Calculated properties

Formula  Case  Method  Remark  Result
low-cristobalite SiO2(101) carrying 4.9 single (Q³) SiOH groups per 100 Å²  reaction O-H* + Ta(NtBu)(NMe2)3 → O-Ta(NtBu)(NMe2)2* + HNMe2 (first ligand exchange), periodic cell with a 1.63 nm² cross section  HSE06-D3(BJ)//r2SCAN+rVV10 with a ωB97M-V cluster correction  not checked against measurements  energy change on reactant adsorption (adsorbed minus separated) -1.18 eV; reaction energy after byproduct desorption, relative to the separated reactants -1.60 eV; pre-desorption reaction energy E_rxn (vs. separated reactants) -2.55 eV; desorption energy of the gas-phase product 0.96 eV
Ge(100)(2×1) with two F atoms per dimer (one on each Ge)  etch step (*Ge)GeF3 + HCl(g) → *GeH + GeClF3(g) (HCl breaking the last Ge-Ge back bond; once the site has reacted with 2 F2), periodic slab with a lateral area of 1.28 nm²  HSE06-D3(BJ)//r2SCAN+rVV10 with a ωB97M-V cluster correction  not checked against measurements  energy change on adsorption of the intact reactant (negative if bound) -0.34 eV
hydroxyl-terminated β-Ga2O3(010), 5.8 terminal OH and 5.8 bridging OH per nm²  reaction O-GaMe2* + O → O-GaOMe* + Me (ligand's substitution by a radical; following O-H* + GaMe3 → O-GaMe2* + CH4; the grafted Ga is bonded to one O and one OH of the surface), 1.37 nm² slab cell  HSE06-D3(BJ)//r2SCAN+rVV10  not checked against measurements  energy of adsorption before reaction, with negative values for bound states -0.32 eV; net reaction energy including product desorption, from separated reactants to separated products -1.40 eV; pre-desorption reaction energy, from separated reactants to adsorbed products -1.63 eV; desorption energy of the gaseous product 0.23 eV
a-HfO2 with an areal fluorine density of 6.7×10¹⁴ cm⁻²  ligand transfer F* + CCl4 → Cl* + CFCl3, which hands Cl to a top Hf atom (originally bonded to 5 F and 1 O), lateral cell area of 1.19 nm²  RPBE//r2SCAN+rVV10  not checked against measurements; one patch of a glass that a learned potential made; the surface is metastable, as it has a lower form  energy of adsorption before the reaction step (negative if bound) 0.37 eV; reaction energy ΔE = E(separated products) − E(separated reactants) 0.08 eV; energy of the adsorbed product state with respect to the separated reactants 0.50 eV; product desorption energy -0.41 eV
H-terminated diamond(100)-(2×1) with one H per dimer atom  etch step (*C)2(*CH)CH + Cl(g) → (*C)2(*CH)C• + HCl(g) (Cl• taking H), lateral cell area of 1.01 nm²  HSE06-D3(BJ)//r2SCAN+rVV10  not checked against measurements; the gas has taken charge in one state, which semilocal DFT tends to put too low; without the halogen atom's spin-orbit coupling  energy of adsorption before the reaction step (negative if bound) -0.65 eV
(10-14) MgCl2  ligand transfer Cl* + Htfac → tfac* + HCl (tfac = trifluoroacetylacetonate), which hands tfac to a top Mg atom (originally bonded to 5 Cl), lateral cell area of 1.56 nm²  ωB97M-V//r2SCAN+rVV10  not checked against measurements  energy of adsorption before the reaction step (negative if bound) -1.14 eV; reaction energy ΔE = E(separated products) − E(separated reactants) -0.20 eV; energy of the adsorbed product state with respect to the separated reactants 0.12 eV
(110)-oriented silicon with H termination (1 H per surface Si)  reaction Si-H* + Si2Cl6 → Si-Si(SiCl3)Cl2* + HCl (ligand exchange on a hydrogen-ended surface; SiCl3 = trichlorosilyl), periodic cell with a 1.25 nm² cross section  HSE06-D3(BJ)//r2SCAN+rVV10 with a ωB97M-V cluster correction  not checked against measurements  energy change on reactant adsorption (adsorbed minus separated) -0.52 eV; reaction energy after byproduct desorption, relative to the separated reactants 0.62 eV; pre-desorption reaction energy E_rxn (vs. separated reactants) 0.42 eV; desorption energy of the gas-phase product 0.20 eV
(0001) surface of fluorinated α-Al2O3, 15.3 F atoms/nm²  ligand transfer F* + SiH2Cl2 → Cl* + SiH2FCl, which hands Cl to a top Al atom (originally bonded to 3 O and 3 F), lateral cell area of 1.37 nm²  rev-vdW-DF2//r2SCAN+rVV10  not checked against measurements  energy of adsorption before the reaction step (negative if bound) -0.24 eV; net reaction energy including product desorption, relative to the separated reactants, for the lowest-energy surface form found 0.68 eV
α-AlF3(11-20)  ligand transfer F* + BCl3 → Cl* + BFCl2, which hands Cl to a top Al atom (originally bonded to 5 F), lateral cell area of 1.39 nm²  HSE06-D3(BJ)//r2SCAN+rVV10  not checked against measurements  energy of adsorption before the reaction step (negative if bound) -1.20 eV; reaction energy ΔE = E(separated products) − E(separated reactants) -0.36 eV; energy of the adsorbed product state with respect to the separated reactants -0.93 eV; product desorption energy 0.57 eV
bare Si0.5Ge0.5(100) with buckled dimers (p(2×2))  etch step SOCl2(g) → Cl (on 1 Si) + SOCl (on 1 Ge) (SOCl2 breaking its S-Cl bond), periodic slab with a lateral area of 1.22 nm²  HSE06-D3(BJ)//r2SCAN+rVV10  not checked against measurements; one random arrangement of the alloy  energy change on adsorption of the intact reactant (negative if bound) -1.16 eV; relative energy of the product (separated reactants = 0) -3.19 eV
amorphous Si3N4 surface terminated with 4.3 NH2 and 4.3 NH per nm²  etch step (*N)2(*NH)SiF + HF(g) → (*N)(*NH)SiF2 + *NH (HF breaking the Si-N back bond (to *N)), Si center, neighbors before reaction F (1.61 Å), N (1.70 Å), N (1.78 Å) and N (1.82 Å), scission of the 1.78 Å bond, 1.16 nm² cell  r2SCAN+rVV10  not checked against measurements; a proton is already shared or passed in the adsorbed state; one patch of a glass that a learned potential made; one site of one small amorphous model; the surface is metastable, as it has a lower form  energy change on adsorption of the intact reactant (negative if bound) -0.78 eV
bare (110)-oriented InAs substrate  etch step HCl(g) → Cl (on 1 In) + H (on 1 As) (HCl splitting its H-Cl bond, starting over In and As), periodic slab with a lateral area of 1.57 nm²  rev-vdW-DF2//r2SCAN+rVV10  not checked against measurements  energy change on adsorption of the intact reactant (negative if bound) -0.50 eV; relative energy of the product (separated reactants = 0) -0.92 eV; ΔE of the same dissociation, separated reactants to lowest-energy product found, bonding not necessarily as in the equation -1.07 eV
AlN(0001) with three F for every four top Al atoms  ligand transfer F* + Hacac → acac* + HF, which hands acac to a top Al atom (originally bonded to 3 N and 3 F), lateral cell area of 1.33 nm²  HSE06-D3(BJ)//r2SCAN+rVV10  not checked against measurements; the polar slab has an unscreened field  energy of adsorption before the reaction step (negative if bound) -3.80 eV; energy of the adsorbed product state with respect to the separated reactants -3.74 eV; net reaction energy including product desorption, relative to the separated reactants, for the lowest-energy surface form found -2.39 eV
MgO (100) surface, no adsorbates  ligand transfer O* + SOF2 → O-SOF* + F*, which hands F to a top Mg atom (originally bonded to 5 O), lateral cell area of 1.41 nm²  HSE06-D3(BJ)//r2SCAN+rVV10  not checked against measurements  energy of adsorption before the reaction step (negative if bound) -1.77 eV; reaction energy from the separated reactants to the product, at the best site found -1.24 eV
(010) YF3  ligand transfer F* + Sn(acac)2 → acac* + SnF(acac), which hands acac to a top Y atom (originally bonded to 8 F), lateral cell area of 1.66 nm²  r2SCAN+rVV10  not checked against measurements  energy of adsorption before the reaction step (negative if bound) -1.17 eV; reaction energy ΔE = E(separated products) − E(separated reactants) -0.11 eV; energy of the adsorbed product state with respect to the separated reactants -1.50 eV; product desorption energy 1.39 eV; net reaction energy including product desorption, relative to the separated reactants, for the lowest-energy surface form found -0.31 eV
hydroxylated rutile-SnO2(110) carrying 4.7 terminal OH nm⁻² and 4.7 bridging OH nm⁻²  reaction O-H* + Sn(NEtMe)4 → O-Sn(NEtMe)3* + HNEtMe (first ligand exchange), 1.29 nm² slab cell  rev-vdW-DF2//r2SCAN+rVV10  not checked against measurements; other bonds change too; sensitive to the slab's thickness  energy of adsorption before reaction, with negative values for bound states -0.98 eV; net reaction energy including product desorption, from separated reactants to separated products -0.89 eV; pre-desorption reaction energy, from separated reactants to adsorbed products -1.77 eV; desorption energy of the gaseous product 0.87 eV
bare zinc-blende ZnS(110)  etch step NF3(g) → F (on 1 Zn) + NF2 (on 1 S) (NF3 breaking its N-F bond), lateral cell area of 1.22 nm²  r2SCAN+rVV10  not checked against measurements  energy of adsorption before the reaction step (negative if bound) -0.29 eV; energy of reaction, separated reactants to product -0.32 eV
clean GaAs(110) (ε_∥ = +3.0%)  reaction Ga(CH3)3(g) → Ga(CH3)2* + CH3* (dissociative adsorption; Ga(CH3)2 goes to the As atom and CH3 to the Ga atom) at two bonded surface atoms (bare Ga and bare As), 1.44 nm² slab cell  rev-vdW-DF2//r2SCAN+rVV10  not checked against measurements  energy of adsorption before reaction, with negative values for bound states -0.77 eV; product energy referenced to the separated reactants -1.21 eV
clean (110) surface of tantalum  etch step CF4(g) → CF (on 3 Ta) + 3 F (each on 3 Ta) (CF4 breaking its C-F bond), lateral cell area of 1.23 nm²  r2SCAN+rVV10  not checked against measurements  energy of adsorption before the reaction step (negative if bound) -0.17 eV; energy of reaction, separated reactants to product -7.67 eV
monolayer-H-covered 4H-SiC(000-1), one H per top-layer C atom  etch step (*Si)3CH + Br(g) → (*Si)3C• + HBr(g) (Br• taking H), lateral cell area of 0.98 nm²  rev-vdW-DF2//r2SCAN+rVV10  not checked against measurements; on the hexagonally stacked one of this polytype's two terraces; the gas has taken charge in one state, which semilocal DFT tends to put too low; without the halogen atom's spin-orbit coupling  energy of adsorption before the reaction step (negative if bound) -1.08 eV
clean GaP(001)-2×4 with heterodimers  reaction H2O(g) → OH* + H* (dissociative adsorption; OH goes to the Ga atom and H to the P atom) at the two atoms of one dimer (bare Ga and bare P), periodic cell with a 2.36 nm² cross section  HSE06-D3(BJ)//r2SCAN+rVV10  not checked against measurements  energy change on reactant adsorption (adsorbed minus separated) -0.55 eV; final-state energy referenced to the separated reactants -0.74 eV
otherwise H-covered InN(0001)  reaction B(C2H5)3(g) + NH2* → NH(B(C2H5)2)* + C2H6(g) (exchange with a surface group; the two bonds swap partners) at a surface In atom, H on three top atoms in four, a neighbouring In bears H, 1.30 nm² cell  HSE06-D3(BJ)//r2SCAN+rVV10  not checked against measurements; the surface rearranged as it relaxed  energy of adsorption before reaction, with negative values for bound states -1.28 eV; net reaction energy including product desorption, from separated reactants to separated products -0.86 eV; pre-desorption reaction energy, from separated reactants to adsorbed products -1.43 eV; desorption energy of the gaseous product 0.57 eV
hydroxylated anatase TiO2(001) with 4.7 terminal OH/nm²  reaction OH* + tBuOH → OtBu* + H2O (surface group's replacement), 1.28 nm² slab cell  r2SCAN+rVV10  not checked against measurements  energy of adsorption before reaction, with negative values for bound states -0.94 eV; net reaction energy including product desorption, from separated reactants to separated products -0.39 eV; pre-desorption reaction energy, from separated reactants to adsorbed products -0.78 eV; desorption energy of the gaseous product 0.40 eV
clean monoclinic ZrO2(-111) surface  ligand transfer O* + BF3 → O-BF2* + F*, which hands F to a top Zr atom (originally bonded to 6 O), lateral cell area of 1.33 nm²  ωB97M-V//r2SCAN+rVV10  not checked against measurements  energy of adsorption before the reaction step (negative if bound) -2.54 eV